Calculated properties

- Rb2Li2HfTe4 [C2/m]: DFT-r2SCAN density 5.093 g/cm³, mean distance to the nearest neighbour 2.943 Å, lattice constant a 16.29 Å, lattice constant b 4.374 Å, lattice constant c 8.493 Å, β of the conventional cell 109.7 °
- Cs3Fe2NiF9 [C2]: PBE+U largest spin moment on one atom 3.770 μB
- Fe$_{2}$Co$_{2}$Pt$_{5}$Au$_{3}$ intermetallic [Cm]: DFT-PBEsol computed band gap 0.00 eV
- NbW$_{6}$Al intermetallic [P4/mmm]: DFT-r2SCAN density 15.83 g/cm³, mean distance to the nearest neighbour 2.747 Å, lattice constant a 4.486 Å, lattice constant c 6.373 Å, mean distance from the Nb site to its 8 nearest neighbours 2.742 Å
- CaSrBa$_{2}$Li$_{4}$P$_{4}$ [C2/m], +0.75% uniaxial strain parallel to [100]: DFT-PBEsol hole mass (harmonic mean over directions) 0.222 m_e, energy relative to the unstrained cell 0.194 meV/atom, uniaxial stress, positive in tension 0.412 GPa
- KBrI6 [R-3m]: DFT-HSE06 (remark: doubtful) extinction coefficient at 589 nm 0.084
- CH$_{2}$ClI [Pna2$_{1}$]: DFT (LDA) electron effective mass 1.56 m_e
- PtTlAsO$_{6}$ [P312]: TM computed smallest direct gap 0.611 eV
- FePt$_{3}$Ni$_{2}$ intermetallic [P1], P1 ordering: DFT-PBEsol volume 13.2 Å³/atom
- MgTiRh$_{4}$Zn$_{2}$ intermetallic [P4/mmm], P4/mmm-type order, 67% pairs of dissimilar atoms: DFT-r2SCAN lattice constant a 4.235 Å, lattice constant c 6.172 Å, density 9.218 g/cm³, mean distance to the nearest neighbour 2.611 Å
- cotunnite-type CaF$_{2}$: PET-MAD-S 1.6+D3(BJ) (machine-learned potential) shear modulus (Hill average) 39.46 GPa, Young's modulus (Hill average) 103.2 GPa, Poisson's ratio (Hill average) 0.307, longitudinal speed of sound in a polycrystal 6.310 km/s, transverse speed of sound in a polycrystal 3.330 km/s, elastic Debye temperature 482.2 K [expt.: CaF2 (Fm-3m): Young's modulus 96 GPa, Poisson's ratio 0.283 (298 K, adiabatic, Hill average of single-crystal elastic constants, ultrasonic), longitudinal speed of sound 6800 m/s, or 6.8 km/s; CaF2 (fluorite, Fm-3m): shear modulus 41.8 GPa (isotropic polycrystal average), transverse speed of sound 3.659 km/s (298 K, Hill average of single-crystal constants, pulse ultrasonic), Debye temperature 474 K (calorimetric)]
- NaLuTe$_{2}$ (sodium lutetium telluride) [R$\bar{3}$m]: DFT-PBEsol hole mass (harmonic mean over directions) 0.281 m_e, shear modulus (Hill average) 20.73 GPa, Young's modulus (Hill average) 51.49 GPa, elastic constant C11 71.08 GPa, elastic constant C12 18.45 GPa